Computed values

Formula & Symmetry & Case & Functional & Remark & Result \\
\hline
α-Al2O3 & R-3c & S on O's site, net spin 1 μB at charge +1 and 0 μB at charge 0 & HISS & one charge is never the lowest (negative U); such values missed their lab check & emission width at 0 K (electron capture at charge +1) 0.77 eV; emission width at 0 K (hole capture at charge 0) 0.72 eV \\
amorphous In-Ga-Zn-O (In:Ga:Zn = 1:1:2) & - & O atom (bonded to 2 In and 2 Zn; 3.87 Å from the defect) at an O vacancy (charge 0; the missing O was bonded to 2 In and 2 Zn; nearest metals Zn at 1.7 Å, In at 2.0 Å, In at 2.1 Å, Zn at 2.4 Å and In at 3.2 Å) & LAK on r2SCAN geometries & such values missed their lab check; a learned potential made the glass; the sign means little, as η is near 1 & quadrupole coupling C_Q of ¹⁷O -2.65 MHz \\
the aqueous cleavage of the Si-N bond of Si(OH)3-NHSiH3 (a cluster model of silicon nitride) by HCl & - & 3 further explicit waters, etchant at 1 mol/L, its parts already together, associative path & DLPNO-CCSD(T)/CBS//B3LYP-D4 plus ωB97M-V/SMD solvation & this method missed its lab check & Gibbs energy of the reactant complex relative to the separated reactants (25 °C) -6.3 kJ/mol; Gibbs energy of the first transition state relative to the separated reactants (Si-Cl forms, 25 °C) 28.3 kJ/mol; Gibbs energy of the intermediate relative to the separated reactants (adduct, 25 °C) 19.1 kJ/mol; Gibbs energy of the second transition state relative to the separated reactants (Si-N breaks, 25 °C) 39.9 kJ/mol; Gibbs energy of the product complex relative to the separated reactants (25 °C) 2.7 kJ/mol \\
dissociative ionization of gaseous NiBr$_2$ into NiBr + Br⁺ + 2 e⁻ by electron impact & - & - & r2SCAN-D4//ωB97X-D3(BJ) & not checked against measurements & thermochemical threshold energy at 0 K 15.53 eV \\
a-InGaZnO$_4$ & - & O atom (bonded to 1 In and 2 Zn; 3.90 Å from the defect) at interstitial H (charge +1; as a hydroxyl; nearest metals Zn at 2.3 Å, Zn at 2.6 Å, Zn at 2.6 Å, Zn at 2.7 Å and Ga at 2.8 Å) & r²SCAN & such values missed their lab check; a learned potential made the glass; the sign means little, as η is near 1 & quadrupole coupling C_Q of ¹⁷O 4.67 MHz; field-gradient asymmetry η 0.94 \\
the gas-phase dissociation SiHF⁻ → SiH⁻ + F & - & - & ωB97M-V//ωB97X-D3(BJ) & not checked against measurements & dissociation energy at 0 K 5.71 eV \\
c-boron nitride & - & pair made of an O-for-N substitution and a N vacancy, charge 0, atom: B with 2 N at 1.69 Å and 1 B at 1.71 Å, 2.4 Å from the defect & HSE06 ΔSCF on r2SCAN geometries & such values missed their lab check, which had only other elements & core-level B 1s binding-energy shift (relative to the perfect crystal) -1.96 eV \\
bare NiSi(010), in the setting Pnma, whose b is the shortest axis & - & P atom (in PH2; bonded to 2 H, and to 2 Si of the surface) of reacted PH3 (split into PH2 (on Si) and H (on Si)), coverage 0.89 per nm² & r2SCAN ΔSCF on r2SCAN+rVV10 geometries & not checked against measurements; the thin slab distorts; the surface is metastable, as it has a lower form; other products may be lower & core-level P 2p3/2 binding-energy shift (relative to P bonded to 3 H in gaseous PH3, after adding the adsorbate-free surface's work function) -2.00 eV; initial-state part of the P 2p3/2 shift (relative to P bonded to 3 H in gaseous PH3, after adding the adsorbate-free surface's work function) 1.77 eV; final-state (screening) part of the P 2p3/2 shift (relative to P bonded to 3 H in gaseous PH3, after adding the adsorbate-free surface's work function) -3.77 eV \\
TiSi2 & Fddd & interstitial H, another low site, H next to 2 Si and 2 Ti, 1.50 Å from the nearest ideal Si site & r2SCAN+rVV10 on rescaled r2SCAN geometries & not checked against measurements & relative energy (above r2SCAN's most stable site, which has H next to 2 Si and 2 Ti; without zero-point energy) 0.08 eV \\
mono-F-terminated Si(100)-(2×1) (one F bonded to each dimer atom) & - & etch step F2(g) → F (on a further Si) + F (on a further Si and a further Si), with the surface's Si-Si parted (the first reaction of F2 near the Si-Si dimer bond of (*Ge)2(*SiF)SiF; Ge in place of two of the site's Si neighbours), 1.18 nm² surface cell & r2SCAN+rVV10 & - & zero-point correction to the adsorption energy before reaction 0.01 eV; zero-point correction to the reaction energy (from the separated reactants to the product) 0.05 eV \\
two-dimensional SnSe monolayer with the SnS-type lattice & - & with -2% strain applied along zigzag at constant armchair lattice parameter, initialized polar and then relaxed & r2SCAN+rVV10 & not checked against measurements & 2D stress along the armchair axis (positive if tensile) -0.42 N/m; 2D stress along the zigzag axis (positive if tensile) -0.86 N/m \\
clean (110) surface of molybdenum & - & reaction [C4H9S]* + GaMe3 → Me* + [C4H9S]GaMe2 (GaMe3 = trimethylgallium) at a full inhibitor layer of butanethiol (bound by BuSH → C4H9S* + ½ H2; 5.9 per nm²), 1.54 nm² supercell & rev-vdW-DF2//r2SCAN+rVV10 & not checked against measurements; a higher saddle may lie on the way; from a constrained structure, not a true saddle & transition-state energy (relative to the separated reactants) 2.31 eV; activation barrier (from the adsorbed state) 2.65 eV \\
ionization of aqueous C$_4$H$_5$NO$_2$ to C$_4$H$_4$NO$_2$⁻ and H⁺ & - & ligand, in any protonation state: succinimidate & r2SCAN-D4/SMD//B3LYP-D4 with no outer waters and a literature proton hydration energy & the same calculation in ωB97M-V/SMD missed its lab check; the method's mean absolute error on like measurements is 3.4 log units & pKa at 25 °C 12.6 \\
(2×1)-reconstructed Ge(100) surface with each dimer atom capped by a single H & - & etch step (*Ge)2(*GeH)GeH + H2O(g) + H2O(g) → (*Ge)(*GeH)GeH(OH) + *GeH + H2O(g) (H2O breaking the Ge-Ge back bond, with a second H2O as the proton's relay), 1.28 nm² surface cell & r2SCAN+rVV10 & - & lower bound on the transition state's imaginary frequency 863 cm-1 \\
Ga-site W with added H close to the a-Al$_2$O$_3$/a-InGa$_3$Zn$_2$O$_8$ interface & - & z = 0.6 Å into amorphous InGa$_3$Zn$_2$O$_8$, with z = 0 at interface 1 & HSE & one site in one model; shallow levels aren't counted; the passivant doesn't stay bonded at the defect; includes a wider rearrangement of the stack & stable charge across the gap of amorphous InGa3Zn2O8 4 e \\
chlorine-on-oxygen substitutional defect in amorphous indium-gallium-zinc oxide (In:Ga:Zn molar ratio of 4:2:3) & - & charge +1, as a chloride ion, with Cl bonded to Zn at 2.30 Å, In at 2.46 Å, In at 2.62 Å, In at 2.71 Å & r²SCAN & a learned potential made the glass & highest harmonic wavenumber of the defect's atoms, with the host held 337 cm-1; Bader charge of that Cl -0.66 e \\